r2SCAN+rVV10 predicts that the reaction aniline → C6H6N(CH3)* + H* (in which the surface's O-C bond parts, with what it took from the surface in brackets) on α-cristobalite SiO2(101) with 4.9 OCH3 per nm² (1.63 nm² cell) has a QTAIM charge of the reacting O atom at the transition state of -1.45 e, a QTAIM charge of the reacting C atom at the transition state of 0.10 e, a QTAIM charge of the reacting N atom at the transition state of -1.18 e and a QTAIM charge of the reacting H atom at the transition state of 0.54 e.